Simulation summary

## PbBiO2F [P21/m, monoclinic]
an optimally tuned hybrid with spin-orbit coupling results
calculated band gap: 3.40 eV

## LiSr2RuO6 [I4/m, tetragonal]
DFT (PBE) results
formation energy: -1.89 eV per atom

## Tl2PtS2 [Pbam, orthorhombic]
r2SCAN+rVV10 results
magnetic moment: 0.00 μB per atom

## K2Na2ZnAs2 [R-3m, rhombohedral]
DFT (r2SCAN) results
magnetic moment: 0.00 μB per atom

## RaBaHf2O6 [Fm-3m]
HSE06, of the electrons alone, at long wavelengths results
refractive index: 2.041
birefringence: 0.000

## CsK2Ho(PO4)2 [P-3m1, trigonal]
DFT (r2SCAN) results
remark: 4f moments left out
magnetic moment: 0.00 μB per atom

## Ca3FeO4 [R-3m, rhombohedral]
hybrid DFT (HSE06) results
calculated band gap: 3.18 eV

## CoSeCl [C2/m, monoclinic]
r2SCAN+rVV10 results
formation energy: -0.65 eV per atom

## scandium oxysulfide [P63/mmc, hexagonal]
GW (G0W0 from r2SCAN) results
calculated band gap: 3.88 eV

## SrAlGeH [P3m1, trigonal]
DFT (r2SCAN) results
density: 4.02 g/cm³
energy above competing phases: -60 meV/atom
cohesive energy: 3.51 eV/atom

## CuMnTe2 [I-42d, tetragonal]
r2SCAN+rVV10 results
density: 5.69 g/cm³
cohesive energy: 3.41 eV/atom
states at Fermi level: 0.397 per eV per atom

## LiTl2FeCl6 [R-3m, rhombohedral]
r2SCAN+U+rVV10 results
volume: 23.6 Å³ per atom

## ThTi2N4 [R-3m, rhombohedral]
DFT (r2SCAN) results
formation energy: -1.68 eV per atom

## cesium lithium chromate [I-4, tetragonal]
DFT (r2SCAN) results
density: 3.29 g/cm³
energy above competing phases: 82 meV/atom
cohesive energy: 4.53 eV/atom

## RbNaCrO4 [Cc]
DFT (r2SCAN) results
magnetic moment: 0.00 μB per atom

## LuFe2O4 [P1]
r2SCAN+U results
density: 6.75 g/cm³

## TaSbO4 [C2/c, monoclinic]
DFT (r2SCAN) results
magnetic moment: 0.00 μB per atom

## barium orthoarsenate [R-3m, rhombohedral], gap: HSE06, wavelength: 589, thickness: 500
an independent-particle absorption spectrum (r2SCAN, shifted to HSE06's gap) results
calculated height of the onset of absorption above the band gap: 0.33 eV
spread of the onset of absorption between polarisations: 0.00 eV
absorption coefficient at 589 nm: 0.00 per μm
limiting solar efficiency of a film 500 nm thick: 0.0 %
refractive index at 589 nm: 1.81
birefringence at 589 nm: 0.013

## PtTiSe4 [P2/m, monoclinic]
HSE06+D3 results
formation energy: -0.78 eV per atom

## RbTe6 [Cmmm, orthorhombic]
r2SCAN+rVV10 results
volume: 36.7 Å³ per atom

## La2Al3I15 [R32, rhombohedral]
DFT (r2SCAN) results
volume: 70.7 Å³ per atom

## TeS [P3121]
DFT (PBE) results
volume: 30.8 Å³ per atom

## Cs3NbF8 [I-42m, tetragonal]
DFT (r2SCAN) results
density: 4.61 g/cm³
energy above competing phases: 27 meV/atom
cohesive energy: 4.56 eV/atom

## Li2ThMn4Ge4 [I4/mmm, tetragonal]
DFT (r2SCAN) results
volume: 18.3 Å³ per atom